crystal  symmetry  system  functional  result
BiZnF7  Imma  -  r²SCAN+rVV10  formation energy -2.20 eV/atom
CoY31Ca16O64  No. 166  -  r2SCAN  density 4.25 g/cm³; energy above competing phases 69 meV/atom; cohesive energy 6.65 eV/atom
Ga2LiSbSe2  No. 186  -  r²SCAN+rVV10  formation energy -0.75 eV/atom
InSe (indium monoselenide)  No. 156  -  r²SCAN+rVV10  exfoliation energy 15.8 meV/Å²; exfoliation energy without the dispersion term 4.1 meV/Å²
Si16S31  P1  -  r²SCAN+rVV10  Young's modulus 54 GPa
InRuSi2P5  No. 1  (11-1) face  r2SCAN  surface energy 1.05 J/m2
Be5CN2  No. 119  -  HSE06  calculated least direct gap 3.54 eV
LiZr3Pt2N  Fd-3m  -  r2SCAN  magnetic moment 0.00 μB/atom
Zr7Sn2N6  R-3m  -  r2SCAN  formation energy -1.59 eV/atom
Zr6Pd16Al7  Fm-3m  -  r2SCAN  density 8.66 g/cm³; energy above competing phases -11 meV/atom; cohesive energy 5.18 eV/atom; states at Fermi level 0.52 per eV per atom
ZnNaHTe  No. 11  -  r²SCAN+rVV10  calculated band gap 2.29 eV
OsNb3N  No. 204  (110) face  r2SCAN  surface energy 2.19 J/m2
Hf3Sr8Ge5O24  No. 139  (100) face  r2SCAN  surface energy 1.36 J/m2
In2GeS2  No. 164  -  optB86b-vdW  volume 26.1 Å³/atom
monoclinic InGaO3  C2/m  -  an optimally tuned hybrid (PBE-based)  tuned share of exact exchange at short range 25.9 %; spread of the Wannier function that it's tuned on 1.07 Å²
W3Ti2N5  No. 8  neutral nitrogen vacancy (V_N)  r2SCAN  change of the net moment by a vacancy 0.00 μB